{"formula": "W2N", "sg": "P-31m", "case": "+1% biaxial strain in the (0001) plane", "xc": "DFT-PBEsol", "density of states within about 0.2 eV of the Fermi level [states/eV per atom]": 0.476}
{"formula": "HoPtSb", "sg": "F-43m", "xc": "DFT-PBEsol", "volume [Å³/atom]": 23}